First-principles data

| formula | space group | system | observed | theory | magnetic moment per atom [μ_B/atom] |
|---|---|---|---|---|---|
| FeIrO4 | I41md, no. 109 | - | - | HSE06 | 0.00 |
| ZrRu2N | P4/nmm, no. 129 | - | - | HSE12s | 0.68 |
| FePt3Ni12 | P4/mmm, no. 123 | 2 GPa | - | r²SCAN | 0.82 |
| Ni2CoGaO6 | R3, no. 146 | +3% (0001) biaxial strain, out-of-plane dimension fixed | - | r²SCAN | 0.20 |
| LaTiO3 | P3m1, no. 156 | lattice fixed to that of LaScO3 | unstrained LaTiO3 (phase not stated): saturation moment per atom = 0.0014 μB (polycrystal, 4.2 K, weak ferromagnet, approximate value) | revTPSS | 0.20 |
| MnFePdNi | Pmmm | - | - | WC | 0.00 |
| NiWO4 | P2/c | +2% biaxial strain in the (010) plane | - | PBEsol | 0.33 |
| FeZn6 | Fm-3m, no. 225 | spins antiparallel between neighbouring (111) planes | - | MS-B86bl | 0.00 |